DFT results

With PET-OMat-S (machine-learned potential), we obtain for a (10-10) slab of CaLiAs in P-62m (18.6-Å-thick slab) a surface energy of 0.86 J m-2.

Calculations on a (0 1 0) slab of FeNiB2 in Pmn2_1 (15.3-Å-thick slab) with PBEsol (remark: doubtful) yield a surface energy of 2.84 J m-2.

With r2SCAN, we obtain for a (1 1 0) slab of BCT-ZnO (17.6-Å-thick slab) a surface energy of 1.13 J m-2.

With r2SCAN, we obtain for a (0 1 0) slab of ordered Ge0.5Si0.5O2 in P2_12_12 (9.4-Å-thick slab) (remark: doubtful: it includes the strain energy of another functional's geometry) a surface energy of 1.36 J m-2.

With SevenNet-0 (machine-learned potential), we obtain for the (100) surface of Co3NiCu2 in C2/m (8.3 Å film) a surface energy of 1.58 J m-2.

With PET-OMAD-S (machine-learned potential), we obtain for a (1 1 0) slab of γ-TiAl in P4/mmm (10.0-Å-thick slab) a surface energy of 1.79 J m-2.

With PET-MAD-S 1.6 (machine-learned potential), we obtain for a (0 1 0) slab of MoP2 in Cmc2_1 (11.2-Å-thick slab) a surface energy of 1.37 J m-2.

Calculations on a (1 1 0) slab of GeCSi4 in P-1 (9.2-Å-thick slab) with PBEsol yield a surface energy of 1.90 J m-2.